First-principles data

## PdCu4Ga (P-3m1, No. 164)
r²SCAN results
mean Bader charge on palladium atoms: -0.50 e
mean Bader charge on copper atoms: 0.03 e
mean Bader charge on gallium atoms: 0.36 e